{"formula": "SrSnV2WO11", "sg": "Cc", "xc": "r2SCAN", "formation enthalpy [eV per atom]": -2.51}
{"formula": "LiAl7", "sg": "P4/mmm", "xc": "r2SCAN", "magnetic moment [μB per atom]": 0.00}
{"formula": "Zr2O3", "sg": "P-4m2", "case": "start: r²SCAN", "xc": "G0W0@r2SCAN", "τe at 2 eV (G₀W₀) [fs]": 5.8, "electron IMFP at 2 eV (G0W0) [nm]": 1.3, "hot-hole lifetime at 2 eV (G0W0) [fs]": 1.4, "hot-hole inelastic mean free path λh at 2 eV from one-shot GW [nm]": 0.8, "electron IMFP at 5 eV (G0W0) [nm]": 0.3}
{"formula": "Ag2In2Te3Se", "sg": "C2", "xc": "r2SCAN", "B0 [GPa]": 43}
{"formula": "Ca2Sn", "sg": "Pnma", "xc": "r2SCAN", "ρ_calc [g/cm^3]": 3.45, "energy relative to the most stable decomposition products [meV/atom]": -64, "E_coh [eV per atom]": 3.24, "experiment": "density = 3.47 g/cm³ (single crystal, 273 K)"}
{"formula": "Rb2WO3(TeO3)", "sg": "P2_13", "xc": "HSE06", "calculated smallest direct gap [eV]": 4.94, "bandgap calculated with spin–orbit coupling (SOC) [eV]": 4.52, "ρ_calc [g/cm^3]": 5.68, "energy relative to the most stable decomposition products [meV/atom]": 60}
{"formula": "InGa2As3", "sg": "I-4m2", "xc": "r2SCAN+rVV10", "shear modulus μ [GPa]": 39, "Young's modulus [GPa]": 99}
{"formula": "ordered Ga0.5Al0.5N", "sg": "I-42d", "xc": "r2SCAN+rVV10", "B0 [GPa]": 206}
{"formula": "Li16Hf8WMo7O48", "sg": "P1", "xc": "Meep, on r2SCAN+U with the gap of HSE06", "WGP extinction ratio at 248 nm [dB]": 8.3, "WGP transmittance at 248 nm [%]": 74}
{"formula": "Y3AuO", "sg": "Cmcm", "xc": "r2SCAN", "formation enthalpy [eV per atom]": -1.66}
{"formula": "CeTiN2", "sg": "C2/m", "xc": "r2SCAN", "remark": "the magnetic order is undecided", "magnetic moment [μB per atom]": 0.03}
{"formula": "ZrSnO4", "sg": "Cmmm", "xc": "r2SCAN", "volume per atom [Å³/atom]": 12.5}